DFT results

r2SCAN+rVV10 predicts that the neutral iron vacancy (V$_\text{Fe}$) in Fe$_{2}$HfO$_{9}$Sr$_{3}$ (P$\bar{3}$m1) (45-atom cell) has a total spin moment per cell of 16 μ_B and a maximum atom-resolved spin moment of 2.777 μ_B. HSE06 hybrid DFT predicts that Te substituting for P in W2Fe3P (P63/mmc) (1 in 6) has a total spin moment per cell of 48.19 μ_B and a maximum atom-resolved spin moment of 2.796 μ_B. DFT (PBEsol) gives the neutral potassium vacancy (V$_\text{K}$) in InKO$_{2}$ (R$\bar{3}$m) (28-atom cell) a total spin moment per cell of 1 μ_B and a maximum atom-resolved spin moment of 0.095 μ_B. r2SCAN meta-GGA gives a lithium-for-cobalt substitution (Li$_\text{Co}$) in CoTi (Pm$\bar{3}$m) (1 in 16) (remark: doubtful) a total spin moment per cell of 12.04 μ_B. DFT (PBEsol) gives a neutral Al vacancy (site 1 of 2) in Y2In3Al3N8 (P-4) (32-atom cell) a total spin moment per cell of 3 μ_B and a maximum atom-resolved spin moment of 0.524 μ_B. HLE16 gives a neutral Ba vacancy (next to 9 O) in Ba2CrO3F (P4/nmm) (28-atom cell) a total spin moment per cell of 10.01 μ_B and a maximum atom-resolved spin moment of 3.229 μ_B. DFT (PBEsol) predicts that a vanadium-for-tin substitution in B$_{2}$BaO$_{6}$Sn (R$\bar{3}$) (1 in 4) has a total spin moment per cell of 0.999 μ_B and a maximum atom-resolved spin moment of 0.955 μ_B. r2SCAN+D3(BJ)-ATM gives the neutral hafnium vacancy (V$_\text{Hf}$) in HfO$_{7}$Sc$_{2}$Si (Cm) (44-atom cell) a total spin moment per cell of 4 μ_B and a maximum atom-resolved spin moment of 0.831 μ_B. MGGAC gives the neutral cesium vacancy (V$_\text{Cs}$) (10-fold site) in ordered Cs$_{2}$S$_{0.5}$Se$_{0.5}$ (R$\bar{3}$m) (24-atom cell) a total spin moment per cell of 1.003 μ_B and a maximum atom-resolved spin moment of 0.089 μ_B. r2SCAN+SOC predicts that a titanium-for-scandium substitution (Ti$_\text{Sc}$) (site 1 of 3) in S$_{3}$Sc$_{2}$ (R$\bar{3}$) (1 in 12) has a total spin moment per cell of 0.992 μ_B, a maximum atom-resolved spin moment of 0.705 μ_B and a largest orbital moment magnitude on any atom of 0.002 μ_B. DFT (PBEsol) gives a gold-for-manganese substitution (Au$_\text{Mn}$) in Mg$_{2}$MnO$_{3}$ (Immm) (1 in 6) (remark: doubtful: it relaxed to a cell whose proportions differ from the given one's by over 8%) a total spin moment per cell of 4 μ_B and a maximum atom-resolved spin moment of 4.172 μ_B. r2SCAN+rVV10 gives a ruthenium-for-silver substitution (Ru$_\text{Ag}$) in chalcopyrite AgAlTe$_{2}$ (10% Ru) a total spin moment per cell of 3 μ_B and a maximum atom-resolved spin moment of 2.074 μ_B.